r²SCAN gives monoclinic CaMgO6TaY [Pc] a mass density of 6.08 g/cm³, a decomposition energy (negative if stable) of -11 meV per atom and a cohesive energy per atom of 6.69 eV/atom.
r²SCAN gives EuY2Sc2HfO8(O2)2 [Cm] a mass density of 6.11 g/cm³, a decomposition energy (negative if stable) of 138 meV per atom and a cohesive energy per atom of 6.37 eV/atom.